When Mn2CuO6 (space group P-31m, no. 162) is calculated with r²SCAN+U, the interband ε2 (0.5 eV) is 13, the interband ε2 (0.75 eV) is 11, the interband ε2 (1 eV) is 6.8, the interband ε2 (1.25 eV) is 8.5, the interband ε2 (1.5 eV) is 7.5 and the interband ε2 (2 eV) is 5.8.
We ran r²SCAN+rVV10 on neodymium monotelluride (space group Fm-3m, no. 225) and found that its interband ε2 (0.5 eV) is 2.6, its interband ε2 (0.75 eV) is 1.8, its interband ε2 (1 eV) is 1.3, its interband ε2 (1.25 eV) is 1.3, its interband ε2 (1.5 eV) is 1.3 and its interband ε2 (2 eV) is 1.6.
When VCoB3 (space group Cmcm) is calculated with r2SCAN, the interband ε2 (3 eV) is 16 and the interband ε2 (5 eV) is 10.
When CuY2S4 (space group P2_1/m, no. 11) is calculated with r2SCAN, the interband ε2 (3 eV) is 3.9 and the interband ε2 (5 eV) is 9.0.
We ran r2SCAN on CdCu4Yb (space group F-43m, no. 216) and found that its interband ε2 (3 eV) is 8.0 and its interband ε2 (5 eV) is 4.0.
When PtNb2Ta5 (space group C2/m, no. 12) is calculated with r2SCAN, the interband ε2 (3 eV) is 16 and the interband ε2 (5 eV) is 13.
When In3AgPdIrY3 (space group P-6, no. 174) is calculated with r2SCAN, the interband ε2 (0.5 eV) is 46, the interband ε2 (0.75 eV) is 30, the interband ε2 (1 eV) is 20, the interband ε2 (1.25 eV) is 32, the interband ε2 (1.5 eV) is 26 and the interband ε2 (2 eV) is 19.
When PtPdYLa (space group Amm2, no. 38) is calculated with r2SCAN, the interband ε2 (0.5 eV) is 55, the interband ε2 (0.75 eV) is 42, the interband ε2 (1 eV) is 20, the interband ε2 (1.25 eV) is 13, the interband ε2 (1.5 eV) is 11 and the interband ε2 (2 eV) is 15.
We ran r2SCAN on Zn6Ag5Mg (space group Immm, no. 71) and found that its interband ε2 (0.5 eV) is 52, its interband ε2 (0.75 eV) is 17, its interband ε2 (1 eV) is 8.8, its interband ε2 (1.25 eV) is 8.7, its interband ε2 (1.5 eV) is 13 and its interband ε2 (2 eV) is 16.
We ran r2SCAN on In3NiSr3Ge2 (space group P-62m, no. 189) and found that its interband ε2 (0.5 eV) is 27, its interband ε2 (0.75 eV) is 19, its interband ε2 (1 eV) is 25, its interband ε2 (1.25 eV) is 29, its interband ε2 (1.5 eV) is 27 and its interband ε2 (2 eV) is 24.
We ran r2SCAN on Al10Rh2La (space group Cmcm, no. 63) and found that its interband ε2 (3 eV) is 19 and its interband ε2 (5 eV) is 9.4.
When Zr3Y (space group Pmmn, no. 59) is calculated with r2SCAN, the interband ε2 (3 eV) is 15 and the interband ε2 (5 eV) is 5.8.